First-principles data

| Crystal | Space group | Functional | Result |
|---|---|---|---|
| SrEuAl3O7 | No. 35 | r²SCAN | opposite-spin valence band edge below the VBM 0.30 eV; spin splitting between the conduction band edges 3.92 eV |
| Y7InSe5 | No. 63 | r²SCAN+rVV10 | per-atom electron population of the occupied Y(4d) states 2.1; yttrium 4d band centre (filled states only, Fermi level at zero) -2.97 eV; per-atom electron population of the occupied In(5s) states 1.2; indium 5s band centre (filled states only, Fermi level at zero) -5.68 eV; per-atom electron population of the occupied In(5p) states 2.6; indium 5p band centre (filled states only, Fermi level at zero) -1.66 eV |